Calculated properties

When Y2LuInO (yttrium lutetium indium oxide) in P4/mmm, No. 123 (at p = 15 GPa) is calculated with DFT (r2SCAN) (remark: without LO-TO splitting), the highest-frequency Γ mode without LO–TO splitting is 510 cm-1.